DFT results

| formula | symmetry | method | remark | result |
|---|---|---|---|---|
| Mn₃Pd₁₂Ge | P4/mmm | r²SCAN | - | elastic modulus c11 200 GPa; elastic modulus c12 149 GPa; elastic modulus c13 147 GPa; elastic modulus c33 199 GPa; elastic modulus c44 77.5 GPa; elastic modulus c66 79.4 GPa |
| Ca2ZnRuO6 | C2/m | r²SCAN | - | elastic modulus c11 238 GPa; elastic modulus c12 98.8 GPa; elastic modulus c13 125 GPa; elastic modulus c22 227 GPa; elastic modulus c23 112 GPa; elastic modulus c33 254 GPa |
| Hf3Cu2Au | P4mm | r²SCAN | - | elastic modulus c11 187 GPa; elastic modulus c12 109 GPa; elastic modulus c13 119 GPa; elastic modulus c33 188 GPa; elastic modulus c44 67.8 GPa; elastic modulus c66 70.6 GPa |
| Ba3PtAs4 | Immm | r2SCAN+rVV10 | - | elastic modulus c44 32.7 GPa; elastic modulus c55 16.4 GPa; elastic modulus c66 18.9 GPa |
| Ca₂LaCu₂GaO₇ | P1 | r²SCAN | - | elastic modulus c24 5.5 GPa; elastic modulus c25 0.7 GPa; elastic modulus c26 2.2 GPa; elastic modulus c34 2.8 GPa; elastic modulus c35 -1.2 GPa; elastic modulus c36 4.2 GPa |
| CuS₂ | C2/m | r²SCAN | - | elastic modulus c44 22.0 GPa; elastic modulus c55 38.4 GPa; elastic modulus c66 32.6 GPa; elastic modulus c15 -13.1 GPa; elastic modulus c25 4.5 GPa; elastic modulus c35 16.1 GPa |
| CrMn₂Ru₅ | Cm | r²SCAN | - | elastic modulus c11 400 GPa; elastic modulus c12 117 GPa; elastic modulus c13 95.6 GPa; elastic modulus c22 336 GPa; elastic modulus c23 166 GPa; elastic modulus c33 370 GPa |
| Pt₂CuZn₅ | I4/mmm | r²SCAN | elastically unstable | elastic modulus c11 218 GPa; elastic modulus c12 58.6 GPa; elastic modulus c13 139 GPa; elastic modulus c33 198 GPa; elastic modulus c44 72.8 GPa; elastic modulus c66 -26.3 GPa |
| ScMnP | P6̄2m | r²SCAN | - | elastic modulus c11 221 GPa; elastic modulus c12 50.2 GPa; elastic modulus c13 75.8 GPa; elastic modulus c33 193 GPa; elastic modulus c44 104 GPa |
| Sr₆Se₅ | C2/m | r2SCAN+rVV10 | - | elastic modulus c44 30.8 GPa; elastic modulus c55 31.4 GPa; elastic modulus c66 25.7 GPa; elastic modulus c15 -7.4 GPa; elastic modulus c25 7.2 GPa; elastic modulus c35 0.1 GPa |
| Ti₄Mo₅ | C2/m | r²SCAN | - | elastic modulus c44 23.9 GPa; elastic modulus c55 62.7 GPa; elastic modulus c66 83.1 GPa; elastic modulus c15 -3.5 GPa; elastic modulus c25 27.2 GPa; elastic modulus c35 -25.6 GPa |
| MgTi₅ | P6̄m2 | r²SCAN | elastically unstable | elastic modulus c11 145 GPa; elastic modulus c12 97.2 GPa; elastic modulus c13 52.1 GPa; elastic modulus c33 189 GPa; elastic modulus c44 -1.2 GPa |
| SrGa₃Al | I4mm | r²SCAN | - | elastic modulus c11 85.9 GPa; elastic modulus c12 45.6 GPa; elastic modulus c13 33.8 GPa; elastic modulus c33 121 GPa; elastic modulus c44 23.5 GPa; elastic modulus c66 33.7 GPa |
| AuSbTe₄ | C2/m | r2SCAN+rVV10 | - | elastic modulus c46 -3.5 GPa |
| BaSr₄In₂ | R3̄m | r²SCAN | - | elastic modulus c11 36.4 GPa; elastic modulus c12 18.0 GPa; elastic modulus c13 10.4 GPa; elastic modulus c33 38.1 GPa; elastic modulus c44 13.3 GPa; elastic modulus c14 1.5 GPa |
| WC-type NbN | - | r²SCAN | - | elastic modulus c11 601 GPa; elastic modulus c12 217 GPa; elastic modulus c13 138 GPa; elastic modulus c33 810 GPa; elastic modulus c44 226 GPa |
| Na₃AgS₂ | Ibam | r²SCAN | - | elastic modulus c11 52.2 GPa; elastic modulus c12 26.3 GPa; elastic modulus c13 21.7 GPa; elastic modulus c22 50.0 GPa; elastic modulus c23 23.1 GPa; elastic modulus c33 44.9 GPa |
| C₂₂H₂₄N₂NiO₈ | P1̄ | r2SCAN+rVV10 | - | elastic modulus c45 -13.0 GPa; elastic modulus c46 6.0 GPa; elastic modulus c56 -13.9 GPa |
| Y₃Ni₄Zn₂ | Amm2 | r²SCAN | - | elastic modulus c44 36.7 GPa; elastic modulus c55 41.5 GPa; elastic modulus c66 41.1 GPa |
| Hf2VS4 | C2/m | r²SCAN | - | elastic modulus c46 -3.3 GPa |
| TiTa3C2As2 | P3m1 | r²SCAN | - | elastic modulus c11 369 GPa; elastic modulus c12 117 GPa; elastic modulus c13 154 GPa; elastic modulus c33 391 GPa; elastic modulus c44 183 GPa; elastic modulus c14 3.2 GPa |
| La2NiSnO6 | P21/c | r2SCAN+U | - | elastic modulus c44 85.3 GPa; elastic modulus c55 71.3 GPa; elastic modulus c66 68.5 GPa; elastic modulus c15 0.8 GPa; elastic modulus c25 -1.7 GPa; elastic modulus c35 0.1 GPa |
| perovskite KCuF3 | I4/mcm | r²SCAN | - | elastic modulus c11 89.0 GPa; elastic modulus c12 35.1 GPa; elastic modulus c13 46.9 GPa; elastic modulus c33 151 GPa; elastic modulus c44 30.4 GPa; elastic modulus c66 31.5 GPa |
| AgBi6O4(PO4)4 | P-1 | r²SCAN | - | elastic modulus c11 133 GPa; elastic modulus c12 34.4 GPa; elastic modulus c13 46.9 GPa; elastic modulus c22 147 GPa; elastic modulus c23 49.0 GPa; elastic modulus c33 87.8 GPa |